Calculated properties

r²SCAN predicts that a (112̄0) slab of MnNiSn in #194 (6.5 Å thick) has a vacuum work function of 4.6 eV.